Task: estimate the r2SCAN result for NaAuBaTeSe (space group P2) (-2.4% uniaxial strain along [010]).
Answer: lowest optical-branch frequency at the BZ center (negative for an imaginary mode) 36.03 cm-1, direction-averaged optical dielectric constant 5.404 and static refractive index n(0) averaged over directions 2.325